{"compound": "gas-phase ligand exchange Ir(Me-amd)(CO)2 + Si2H6 → IrH(CO)2 + CH3NC(CH3)N(CH3)SiH2SiH3", "system": "Me-amd: N,N'-dimethylacetamidinate", "method": "ωB97X-D3(BJ)", "entropy of the singlet transition state for step 2 of 2 relative to the separated reactants at 298 K and 1 bar [J/(mol K)]": -190.4, "zero-point part of the activation enthalpy with respect to the separated reactants in step 2 of the 2-step singlet mechanism [kJ/mol]": 7.1}
{"compound": "the gas-phase ligand exchange Co(Me-amd)2 + Al(CH3)3 → Co(Me-amd)(CH3) + Al(Me-amd)(CH3)2", "system": "Me-amd: N,N'-dimethylacetamidinate", "method": "ωB97X-D3(BJ)", "transition-state entropy at 298 K and 1 bar (relative to the separated reactants, quartet path, step 1 of 2) [J/(mol K)]": -199.2, "zero-point contribution to the transition-state enthalpy (relative to the separated reactants, quartet path, step 1 of 2) [kJ/mol]": 8.1}
{"compound": "gas-phase formation of Ta(OH)4Br and HBr from Ta(OH)3Br2 and H2O by protonolysis", "method": "ωB97X-D3(BJ)", "entropy of the singlet transition state for step 1 of 2 relative to the separated reactants at 298 K and 1 bar [J/(mol K)]": -160.3, "zero-point part of the activation enthalpy with respect to the separated reactants in step 1 of the 2-step singlet mechanism [kJ/mol]": 5.4}
{"compound": "gas-phase ligand exchange MoHCp(CO)3 + AlCl3 → MoHCl(CO)3 + AlCpCl2", "method": "ωB97X-D3(BJ)", "entropy of the singlet transition state for step 1 of 2 relative to the separated reactants at 298 K and 1 bar [J/(mol K)]": -182.2, "zero-point part of the activation enthalpy with respect to the separated reactants in step 1 of the 2-step singlet mechanism [kJ/mol]": 0.4}
{"compound": "gas-phase reaction Ru(C2H5)Cp(CO)2 + Si(OH)(OSiH3)3 → Ru(OSi(OSiH3)3)Cp(CO)2 + C2H6", "system": "second reactant: a molecular model of a lone silanol; surface modeled: silica", "method": "ωB97X-D3(BJ)", "entropy of the singlet transition state for step 2 of 2 relative to the separated reactants at 298 K and 1 bar [J/(mol K)]": -206.8, "zero-point part of the activation enthalpy with respect to the separated reactants in step 2 of the 2-step singlet mechanism [kJ/mol]": 0.7}
{"compound": "gas-phase ligand-exchange reaction ReF6 + AlH3 → ReHF5 + AlH2F", "method": "ωB97X-D3(BJ)", "transition-state entropy at 298 K and 1 bar (relative to the separated reactants, doublet path, step 1 of 2) [J/(mol K)]": -147.6, "zero-point contribution to the transition-state enthalpy (relative to the separated reactants, doublet path, step 1 of 2) [kJ/mol]": 11.9}
{"compound": "the gas-phase protolysis Pt(CH3)2(cod) + PH3 → Pt(CH3)(PH2)(cod) + CH4", "system": "cod: 1,5-cyclooctadiene", "method": "ωB97X-D3(BJ)", "entropy of the singlet transition state for step 1 of 2 relative to the separated reactants at 298 K and 1 bar [J/(mol K)]": -167.9, "zero-point part of the activation enthalpy with respect to the separated reactants in step 1 of the 2-step singlet mechanism [kJ/mol]": 7.4}
{"compound": "the gas-phase abstraction Ir(acac)(CO)2 + O → Ir(CH3C(O)CHC(CH2)O)(CO)2 + OH", "system": "acac: acetylacetonate", "method": "ωB97X-D3(BJ)", "relative entropy of the step-2-of-2 transition state with respect to the separated reactants at 298 K and 1 bar, triplet pathway [J/(mol K)]": -111.7, "ΔZPE‡ (triplet path, step 2 of 2, relative to separated reactants) [kJ/mol]": -16.0}
{"compound": "gas-phase exchange reaction Ta(N(CH3)2)5 + SiH2Cl2 → Ta(N(CH3)2)4Cl + SiH2ClN(CH3)2", "method": "ωB97X-D3(BJ)", "entropy of the singlet transition state for step 1 of 2 relative to the separated reactants at 298 K and 1 bar [J/(mol K)]": -205.8, "zero-point part of the activation enthalpy with respect to the separated reactants in step 1 of the 2-step singlet mechanism [kJ/mol]": 10.1}
{"compound": "the gas-phase ligand exchange MoO2I2 + BCl3 → MoO2ClI + BCl2I", "method": "ωB97X-D3(BJ)", "entropy of the singlet transition state for step 1 of 2 relative to the separated reactants at 298 K and 1 bar [J/(mol K)]": -172.7, "zero-point part of the activation enthalpy with respect to the separated reactants in step 1 of the 2-step singlet mechanism [kJ/mol]": 0.5}